Calculated properties

trigonal TiGeCSi (No. 156) by GGA-PBEsol -> electronic density of states near the Fermi level (within about 0.2 eV) 0.139 states/eV per atom
FeB-type titanium monosilicide (100) surface, 16.3 Å thick layer by DFT-LDA -> electronic density of states near the Fermi level (within about 0.2 eV) 0.541 states/eV per atom
monoclinic In2SbBi (010) surface (No. 11), 4.8 Å thick layer by GGA-PBEsol (remark: doubtful: the cells may differ in a second way, such as a distortion that only some of them made, so their differences needn't come from the stated change) -> electronic density of states near the Fermi level (within about 0.2 eV) 0.239 states/eV per atom
NbPt2 (Immm) by GGA-PBE -> electronic density of states near the Fermi level (within about 0.2 eV) 0.577 states/eV per atom, mean Fermi speed 5.897 10⁵ m/s
C54-titanium disilicide by SCAN -> electronic density of states near the Fermi level (within about 0.2 eV) 0.345 states/eV per atom
orthorhombic W4Ag (010) surface (No. 69), 4.5 Å thick layer by GGA-PBE -> electronic density of states near the Fermi level (within about 0.2 eV) 0.771 states/eV per atom
trigonal InGaNAs (No. 156) by DFT-LDA -> electronic density of states near the Fermi level (within about 0.2 eV) 0.108 states/eV per atom
orthorhombic W3SiGe5 (010) surface (No. 42), 14.1 Å thick layer by GGA-PBE -> electronic density of states near the Fermi level (within about 0.2 eV) 0.602 states/eV per atom
VSi2, (0001) film, about 8 Å thick, with W for the outermost V by PW91 -> electronic density of states near the Fermi level (within about 0.2 eV) 0.565 states/eV per atom
rock-salt LuSe (Fm-3m) by DFT-LDA -> electronic density of states near the Fermi level (within about 0.2 eV) 0.465 states/eV per atom, mean Fermi speed 8.719 10⁵ m/s
hexagonal CuZn3 (0001) surface (No. 194), 6.4 Å thick layer by GGA-PBE -> electronic density of states near the Fermi level (within about 0.2 eV) 0.358 states/eV per atom
rocksalt tantalum monocarbide (001) surface (No. 225), 4.5 Å thick layer by DFT-LDA -> electronic density of states near the Fermi level (within about 0.2 eV) 0.329 states/eV per atom
rhombohedral Ta2CAl (11-20) surface (No. 166), 4.6 Å thick layer by GGA-PBEsol -> electronic density of states near the Fermi level (within about 0.2 eV) 0.631 states/eV per atom
C40 tantalum disilicide (0001) surface (No. 180), 6.6 Å thick layer by GGA-PBE -> electronic density of states near the Fermi level (within about 0.2 eV) 0.865 states/eV per atom
orthorhombic Co2Ni3 (001) surface (No. 71), 12.2 Å thick layer by GGA-PBEsol -> electronic density of states near the Fermi level (within about 0.2 eV) 1.246 states/eV per atom, electron spin polarization in an energy window around E_F -76.07 %, max. atomic spin moment m_s 1.871 Bohr magnetons
Fe2Ni, film, in (10-10) orientation,, ≈10-Å-thick layer, film plane {211} in the underlying cubic frame, outermost Fe exchanged for Ru by GGA-PBE -> electronic density of states near the Fermi level (within about 0.2 eV) 1.427 states/eV per atom, electron spin polarization in an energy window around E_F -7.40 %, max. atomic spin moment m_s 2.346 Bohr magnetons